Sn2HfF8, 2D form by HISS -> ionization energy 7.58 eV
Hf2MoPtSi2 (Pmn2_1) by DFT-PBEsol -> volume 16.1 Å³/atom
Ga3P2As (C222), neutral Ga-on-P antisite defect (GaP) (site 3 of 3), 24-atom cell by hybrid DFT (HSE06) -> computed widest gap near the Fermi level 0.821 eV, computed gap between filled and empty levels 0.000 eV
HfNb2Si2 (P4/mbm), (100) face, 6.8 Å film by DFT-PBEsol -> surface energy 2.85 J/m2
2Ha-TaSe2, Pb dopant on a Ta site (PbTa), 25% Pb by HSE06+D3(BJ) -> density of states within about 0.4 eV of the Fermi level 0.568 states/eV per atom
Pt6Ga8Si (R-3), (10-11) face, 11.7 Å film by hybrid DFT (HSE06) -> computed band gap 0.00 eV
HMnCl3 (P-1), neutral Cl-site vacancy (VCl) (site 2 of 3), 30-atom cell by hybrid DFT (HSE06) (remark: not the ground state; doubtful) -> computed widest gap near the Fermi level 2.060 eV
YSc2Ir3 (P4/mmm) by DFT (LDA) (remark: doubtful) -> density of states within about 0.2 eV of the Fermi level 0.298 states/eV per atom
VGe2 (P6_222) by hybrid DFT (HSE06) -> volume 14.2 Å³/atom
TiNbZnSn (Pmmm), Sb dopant on a Sn site (SbSn), 1 in 8 by DFT-PBEsol -> density of states within about 0.4 eV of the Fermi level 0.526 states/eV per atom
InBi (Pmmn), (010) face, 16.9 Å film by vdW-DF-cx -> density of states within about 0.2 eV of the Fermi level 0.473 states/eV per atom
CuGa2Te4 (I-42m), (101) surface, 10.3 Å film by HISS (remark: doubtful: it includes the strain energy of another functional's geometry) -> surface energy 0.45 J/m2
IrRhCuSi (F-43m), neutral Ir-site vacancy (VIr), 32-atom cell, from the pure elements by r²SCAN+SOC -> formation energy 0.98 eV
YHBrI (P-3m1), 2D form, 2 layers by r²SCAN+rVV10 -> hole mass (harmonic mean over directions) 1.039 m_e
Y2ScN3 (P-3m1), (11-20) face, 5.0 Å film by hybrid DFT (HSE06) -> electron affinity 2.40 eV
MgGa2SeSTe2 (P1) by DFT (LDA) (remark: doubtful: it includes the strain energy of another functional's geometry) -> energy of mixing from MgGa2Se2Te2 and MgGa2S2Te2 in the P1 structure 0.814 meV/atom